Within DD-r²SCAN + one-dimensional multiphonon theory with HSE06 coupling, the Cu_Si defect in orthorhombic N₂OSi₂ (space group Cmc2₁) (net spin moment: 2 μB for charge -1, 1 μB for charge -2) (remark: other routes probably dominate; depends on where the coupling is taken; such values missed their lab check badly, and real capture can be far faster) is found to have a σ_p(T = 300 K) for direct multiphonon capture of a hole at a defect of charge -2 of 4.1e-24 cm².